Computed values

1. InGaZnO₄ (amorphous, low density, 4.75 g/cm³), O atom (of those within 4 Å) whose 1s level changes most at an O vacancy (charge +2): r2SCAN with a full core hole (remark: such values missed their lab check; a learned potential made the glass; some sites aren't minima in HSE06; some sites include a lasting rearrangement of the glass) scatter (1σ) of the centroid of the O K-edge absorption (over 36 sites) 0.25 eV, centroid of the O K-edge absorption (over 528 to 548 eV, with 1 eV broadening, calibrated to ZnO's measured peak, mean over the 3 sites where it's bonded to 2 Ga and 1 Zn) 538.52 eV, centroid of the O K-edge absorption (over 528 to 548 eV, with 1 eV broadening, calibrated to ZnO's measured peak, mean over the 5 sites where it's bonded to 2 In and 1 Ga) 538.37 eV, centroid of the O K-edge absorption (over 528 to 548 eV, with 1 eV broadening, calibrated to ZnO's measured peak, mean over the 3 sites where it's bonded to 3 In and 1 Zn) 538.09 eV, centroid of the O K-edge absorption (over 528 to 548 eV, with 1 eV broadening, calibrated to ZnO's measured peak, mean over the 6 sites where it's bonded to 1 In and 2 Ga) 538.55 eV, centroid of the O K-edge absorption (over 528 to 548 eV, with 1 eV broadening, calibrated to ZnO's measured peak, mean over the 5 sites where it's bonded to 1 In, 1 Ga and 1 Zn) 538.55 eV
2. In-Ga-Zn oxide (amorphous, 1:3:2 metal atomic ratio), O atom (of those within 4 Å) whose 1s level changes most at an O vacancy (charge 0): r2SCAN with half a core hole (remark: such values missed their lab check; a learned potential made the glass; some sites include a lasting rearrangement of the glass) scatter (1σ) of the centroid of the O K-edge absorption (over 32 sites) 0.22 eV, centroid of the O K-edge absorption (over 528 to 548 eV, with 1 eV broadening, calibrated to ZnO's measured peak, mean over the 10 sites where it's bonded to 2 Ga and 1 Zn) 539.10 eV, centroid of the O K-edge absorption (over 528 to 548 eV, with 1 eV broadening, calibrated to ZnO's measured peak, mean over the 5 sites where it's bonded to 1 Ga and 3 Zn) 539.00 eV, centroid of the O K-edge absorption (over 528 to 548 eV, with 1 eV broadening, calibrated to ZnO's measured peak, mean over the 4 sites where it's bonded to 1 In, 2 Ga and 1 Zn) 538.86 eV, centroid of the O K-edge absorption (over 528 to 548 eV, with 1 eV broadening, calibrated to ZnO's measured peak, mean over the 3 sites where it's bonded to 1 In, 1 Ga and 1 Zn) 538.93 eV